First-principles data

clean monoclinic ZrO2(-111) slab, O atom (in C3H5O2; bonded to C, and to Zr of the surface; one of 2 alike) of reacted EtCOOH (split into C3H5O2 (on Zr) and H (on O)), at a coverage of 0.75/nm² | r²SCAN+rVV10 (remark: other products may be lower) | internuclear distance of the oxygen-carbon bond 1.26 Å | interatomic distance of the O-Zr bond (adsorbate to substrate) 2.18 Å | perpendicular height above the outermost heavy atom of the adsorbate-free substrate 0.9 Å
bare Ru(0001), O atom (in C5O5W; bonded to C; one of 3 alike) of the adsorbed product of the step W(CO)6 → W(CO)5* + CO*, coverage 0.99 per nm² | r²SCAN+rVV10 (remark: the product may have lower forms) | internuclear distance of the oxygen-carbon bond 1.14 Å | perpendicular height above the outermost heavy atom of the adsorbate-free substrate 4.9 Å
La2O3(0001) (hexagonal, hydroxylated, 10.0 OH/nm²), O atom (bonded to C, and to La of the surface; accepting an H bond from O) of intact adsorbed acetylacetone (enol), at a coverage of 0.83/nm² | r²SCAN+rVV10 (remark: one of several forms of this termination; the surface is metastable, as it has a lower form; at best metastable, as a reacted form is lower; a bond of the surface opens) | internuclear distance of the oxygen-carbon bond 1.31 Å | interatomic distance of the O-La bond (adsorbate to substrate) 2.70 Å | r(H···A) as hydrogen-bond acceptor from O–H 1.65 Å | perpendicular height above the outermost heavy atom of the adsorbate-free substrate 0.9 Å
hydroxylated anatase TiO2(001), with 4.7 terminal OH per nm², O atom (in C11H18OTi; bonded to C and Ti) of the adsorbed product of the step O-H* + O-Ti(C5Me5)(OMe)2* → (O)2Ti(C5Me5)(OMe)* + MeOH (earlier: Ti(C5Me5)(OMe)3 binds at O-H and loses OMe as MeOH), coverage 0.78 per nm² | r²SCAN+rVV10 (remark: the real surface's full reconstruction is left out; the product may have lower forms) | internuclear distance of the oxygen-carbon bond 1.39 Å | internuclear distance of the oxygen-titanium bond 1.77 Å | perpendicular height above the outermost heavy atom of the adsorbate-free substrate 1.1 Å